Calculated properties

harmonic transition-state theory on RPBE//rev-vdW-DF2 predicts that the reaction Al(CH3CH(CH2)CH3)Cl2* → Al(CH3CH(CH2)CH3)Cl* + Cl* on Al/Ru-terminated RuAl(110) has a log10 k_fwd (s⁻¹) at 200 °C of 10.0, a log10 k_fwd (s⁻¹) at 300 °C of 10.5, a log10 k_fwd (s⁻¹) at 400 °C of 10.9, a log10 of the site-normalized backward rate constant in s⁻¹ at unit coverages, 300 °C of 11.4 and a log10 of the probability of reaction per surface impingement from the gas at 300 °C of -0.2.
r²SCAN on r²SCAN+rVV10 geometries gives a C atom (bonded to O and Cr; one of 5 alike) of intact adsorbed Cr(CO)6 on OH-terminated m-HfO2(-111) (terminal OH: 2.3 nm⁻², bridging OH: 2.3 nm⁻²) (adsorbed at an areal density of 0.76/nm²) (remark: a bond of the surface opens; less sure, as electrons probably drifted into a level that the hole pulls down) a final-state Bader charge of C, including the core-hole charge of 0.31 e and a number of electrons gained by the adsorbate on core-hole formation from Bader analysis, which overestimates the charge transfer of 0.17.
r²SCAN on r²SCAN+rVV10 geometries gives an F atom (bonded to Si, and to Mo of the surface) of intact adsorbed SiMe3F on adsorbate-free Mo(110) (adsorbed at an areal density of 0.89/nm²) (remark: at best metastable, as a reacted form is lower) a F Bader charge (ground state) of -0.89 e, a final-state Bader charge of F, including the core-hole charge of -0.13 e and a number of electrons gained by the adsorbate on core-hole formation from Bader analysis, which overestimates the charge transfer of 0.24.
r²SCAN+rVV10 gives the etch step (*O)2SiF2 + Cl2(g) → (*O)SiClF2 + *OCl (Cl2 breaking the Si-O back bond; once the site has reacted with 1 HF) on a-SiO2 slab carrying 1.4 free OH per nm² of surface (site: Si, initial bonds: F 1.58 Å, F 1.58 Å, O 1.59 Å, O 1.61 Å, bond broken: 1.61 Å, cell area: 1.45 nm²) (remark: not checked against measurements; one patch of a glass that a learned potential made; one site of one small amorphous model; the surface is metastable, as it has a lower form) an E_ads = E(surface + reactant) − E(surface) − E(reactant) of -0.38 eV.
r²SCAN+rVV10//rev-vdW-DF2 gives the reaction SiN(CH2CH(CH3)(O))(CH3)2* → dmap* + Si* on Ni(111) (dmap: 1-dimethylamino-2-propoxide) (remark: not checked against measurements) a Δ_rE for separately adsorbed species of -0.37 eV.
rev-vdW-DF2 gives SiH2I2 adsorbed on Si-terminated C54-TiSi2(111) precovered with 15.4 F per nm² (1.36 nm² cell) (remark: this method missed its lab check on clean surfaces; the surface itself rearranges; the layer rearranges into a lower form than its reference; a pose with a barely broken bond is lower; an adsorbed state may be short-lived; it may split as it lands; the layer has a lower arrangement that the search missed; may include a further rebuilding of the surface; it binds differently on the clean surface) an adsorption energy difference from the bare surface (positive if weaker) of 0.08 eV.
PBE0-D3(BJ)/SMD//B3LYP-D4 predicts that the aqueous cleavage of the Si-H bond of Si(SiH3)3-H (a cluster model of silicon) by F⁻ (4 further explicit waters, etchant at 1 mol/L, associative path) (remark: this method missed its lab check) has a ΔG of the reactant complex vs. separated reactants (25 °C) of 32.4 kJ/mol, a ΔG of TS1 for Si-F bond formation at 25 °C with respect to the separate reactants of 65.6 kJ/mol, a free energy of the adduct intermediate relative to the isolated reactants at 25 °C of 59.5 kJ/mol, a free energy of the second transition state (Si–H bond breaking and hydrogen transfer) with respect to the isolated reactants at 25 °C of 121.8 kJ/mol and a Gibbs free energy of the product complex relative to the separated reactants at 25 °C of 19.4 kJ/mol.
DFT-HSE06 predicts that a scandium substitutional on aluminum next to a native nitrogen interstitial in AlN (charge +1, spin 1, about Cs symmetry, nucleus: Al with 4 N at 1.83 to 1.86 Å, 1.83 Å from the atom with the most spin) (remark: the isotropic part lacks core polarization) has a ²⁷Al isotropic hyperfine coupling constant of 13.4 MHz and a b(²⁷Al) = (A_∥ − A_iso)/2 of 4.75 MHz.
DFT-r2SCAN gives a Ga atom (neighbours O at 1.82, 1.83 and 1.85 Å; nearest metal Zn at 2.68 Å; 2.71 Å from the defect) at an O vacancy holding one H (charge 0; as H on metal; the missing O was bonded to 1 Ga and 2 Zn; nearest metals Zn at 1.8 Å, Zn at 2.1 Å, Zn at 2.7 Å, Ga at 2.7 Å and Zn at 2.8 Å) in amorphous Ga-Zn oxide (Ga:Zn = 1:5) (remark: not checked against measurements; a learned potential made the glass; this method's Ga and In couplings were 30 to 70% too small in two measured radicals; the isotropic part lacks core polarization; this form is never the stable one in HSE06) a Ga-69 isotropic HFCC of 806 MHz, a smallest-magnitude principal component of the ⁶⁹Ga HFC tensor of 754 MHz, a ⁶⁹Ga hyperfine coupling A_yy (intermediate-magnitude principal value) of 765 MHz and a largest-magnitude principal component of the gallium-69 hyperfine interaction of 898 MHz.
HSE06 on r²SCAN geometries predicts that Zn2SnO4 (P4122) doped to 3.1×10²¹ cm⁻³ with Mo on the Zn sublattice (12.5% of sites) (neutral dopant in a periodic supercell, site coordinated by 6 O, undoped r2SCAN lattice parameters, without SOC) (remark: not checked against measurements; the valence band edge is ill-defined) has an ε̄_d(min) − E_V of the Mo d level in the conduction band, minority spin of 6.11 eV, an E − E_V at the bottom of the minority-spin Mo d conduction-band level of 5.41 eV, an upper edge of the minority-spin molybdenum d level in the conduction band above the valence-band maximum of 6.52 eV, an occupancy f of the Mo-d level in the CB (minority spin) of 0.0 % and a Mo site projection of the spin-minority Mo d-derived conduction-band state of 66 %.
DFT-HSE06 gives aluminum on a lattice site next to aluminum on a lattice site in cubic C (space group Fd-3m) (charge-state-specific ground-state geometry) a change in charged-state formation energy at E_F = VBM, q = +1, hydrostatic ΔV/V = -1.5% of 707 meV, a change in charged-state formation energy at E_F = VBM, q = +1, hydrostatic ΔV/V = +1.5% of -694 meV, a formation energy relative to the unstrained crystal at -2% biaxial strain in the (001) plane, most stable orientation, defect charge +1, Fermi energy at the valence band edge of 1680 meV, a formation energy relative to the unstrained crystal at +2% biaxial strain in the (001) plane, most stable orientation, defect charge +1, Fermi energy at the valence band edge of -1474 meV, a change in defect formation energy at -1% strain under uniaxial stress along [110] for charge state +1, most favorable orientation, Fermi level at the VBM of 325 meV and a change in defect formation energy at +1% strain under uniaxial stress along [110] for charge state +1, most favorable orientation, Fermi level at the VBM of -515 meV.
transition-state theory with Eckart tunneling on CCSD(T)//ωB97X-D3(BJ) predicts that the gas-phase proton-transfer reaction Ta(CH3)Cl2F2 + HF → TaCl2F3 + CH4 (remark: the same calculation in ωB97M-V missed its lab check on rates; its basis overbinds saddles with such heavy atoms, so the barrier is probably too low) has a log10 of the high-pressure-limit rate constant (cm³ molecule⁻¹ s⁻¹) at 100 °C of -16.4, a log10 of the high-pressure-limit rate constant (cm³ molecule⁻¹ s⁻¹) at 200 °C of -15.9, a log10 of the high-pressure-limit rate constant (cm³ molecule⁻¹ s⁻¹) at 300 °C of -15.5 and a log10 of the high-pressure-limit rate constant (cm³ molecule⁻¹ s⁻¹) at 400 °C of -15.2.
r²SCAN+rVV10 predicts that a W atom (in a molecule with no bond to the surface; bonded to 4 N) of intact adsorbed W(NtBu)2(NMe2)2 on β-Si3N4(0001) with 6.0 NH2 and 6.0 NH per nm² (coverage 0.67 per nm²) has a shortest W–N bond length of 1.77 Å, a max. W-N bond distance of 1.96 Å and a z − z(top heavy atom of the adsorbate-free surface) of 4.2 Å.
DFT-r2SCAN gives K solute in cubic CTi (space group Fm-3m) (chemical potentials bounded by the elemental phases or spontaneous vacancy formation, competing compounds not considered) (remark: this method missed its lab check; this route is in doubt) an equilibrium E_a for Ti-vacancy-assisted diffusion from the ground-state site, Ti-rich of 5.46 eV and an equilibrium activation energy Q for diffusion via Ti vacancies in the C-rich limit, measured from its lowest-energy site of 4.66 eV.
harmonic transition-state theory on r²SCAN+rVV10//rev-vdW-DF2 predicts that the reaction Si2Cl6* → 2 SiCl3* on Co/Si-terminated CoSi(100) precovered with 20.5 Co per nm² (1.17 nm² cell) (remark: the same calculation in rev-vdW-DF2 missed its lab check on clean surfaces' barriers; the energy of spin polarization is rev-vdW-DF2's; the path may rise further; only an estimate, as no saddle converged; the slab's lower magnetic state isn't used; may be too fast, as any rise to the separated fragments isn't counted; further bonds break past the saddle) has a log10 of the probability of reaction per surface impingement from the gas at 300 °C of 0.0.
PBEsol on HSE06 geometries predicts that bismuth on a lattice site next to a native silicon interstitial in Si (charge 0, spin 1/2, about Cs symmetry, nucleus: Si with 4 Si at 2.33 to 2.37 Å, 5.27 Å from the atom with the most spin, mean of 2 alike) has a site spin magnetisation (Voronoi-cell integration) of 0.013 electrons.
DFT-PBEsol predicts that Lu-doped wurtzite GaN with Lu on 33.3% of cation sites (ε = +2% (biaxial), (0001) film, Ga32Lu16N48 SQS supercell, collective wurtzite-to-wurtzite inversion via the layered-hexagonal geometry) (remark: not checked against measurements) has a polarisation switching barrier of 232.5 meV per formula unit, an energy of the polarization-reversed state with respect to the starting state, for a fixed dopant arrangement of 1.2 meV per formula unit and a P_sp (half the switching charge along c) of 100.8 μC/cm².
DFT-HSE06 predicts that a boron substitutional on magnesium next to a sodium substitutional on magnesium in MgO (charge -1, spin 1/2, about Cs symmetry, nucleus: O with 6 Mg at 2.05 to 2.12 Å, 4.2 Å from the atom with the most spin, mean of 2 alike) has an isotropic hyperfine parameter a for ¹⁷O of -6.95 MHz, a ¹⁷O dipolar hyperfine coupling T (A∥ = a_iso + 2T) of -0.34 MHz, an eQV_zz/h at the ¹⁷O nucleus of -0.26 MHz, an EFG asymmetry parameter η of 0.42, a site spin magnetisation (Voronoi-cell integration) of 0.003 electrons and a s contribution to the site's PAW-sphere spin magnetisation of 0.001 electrons.
rev-vdW-DF2 gives monatomic chlorine adsorbed on the Si-terminated (112) facet of tetragonal-phase WSi2 after adsorption of 12.1 oxygen atoms per square nanometer (simulation cell of 1.24 nm² in the surface plane) (remark: the surface itself rearranges; the layer rearranges into a higher form than its reference, and a lower one may exist; may include a further rebuilding of the surface) a nearest-neighbour Cl_ads–Si_surf distance of 2.03 Å.
r²SCAN+rVV10 predicts that (Zn, Ta) co-doped CaTiO3 perovskite (1 Zn and 2 Ta on Ti sites per 8 f.u.) (minimum-energy configuration among those examined, symmetry P1, at zero applied stress) (remark: not checked against measurements) has a mean bond distance around Ca of 2.451 Å, a shortest Ca–X bond (X = any bonded atom) of 2.268 Å, a Ca effective coordination number of 7.3, a largest deviation of Ca from its ideal lattice site of 0.33 Å, a mean bond distance around Ti of 1.956 Å and a shortest Ti–X bond (X = any bonded atom) of 1.844 Å.
PBEsol at r²SCAN's lattice predicts that a native oxygen interstitial in bixbyite In2O3 (space group Ia-3) (charge -2, C3 symmetry, local vibrational mode: the 2nd highest of 3, mostly of atoms other than the defect's O) (remark: its lab check passed, but had no case like this) has a harmonic wavenumber for a supercell of 80 lattice sites with single-k-point sampling of 666 cm^-1.
rev-vdW-DF2 gives W(CO)6 on W(110) with one threefold-hollow O per two surface W atoms in a (2×1) arrangement (coverage 0.88 per nm², reacted: split into WC5O5 (on W) and CO (on W), 1 W-C bond opened) (remark: not checked against measurements; other products may be lower) an energy of reactive adsorption from the gas phase, negative for exothermic adsorption of -0.96 eV.
r²SCAN+rVV10 predicts that the Ga2Te3 analogue of monolayer α-In2Se3 (in a form that is polar, but stacked as AbBaC, on its own relaxed lattice) (remark: not checked against measurements; the gap closes away from the polar form, so it's sensitive to the k-mesh; the polar form is unstable) has a ΔE relative to the polar phase of 13.38 meV per 5-atom cell.
HSE06 ΔSCF predicts that an O atom (bonded to 2 Si at 1.62 to 1.64 Å with an angle of 135°; 3.7 Å from the defect's centre; 0.2 Å into the amorphous SiO2 from the interface) at interstitial H (charge +1; 1.7 Å into the Si from the interface) in a stack of SiO2 on (110)-oriented Si (remark: atoms' shifts narrowly missed their lab check; one small model of the interface) has an E_B(O 1s, with defect) − E_B(O 1s, same atom without defect) of 0.63 eV.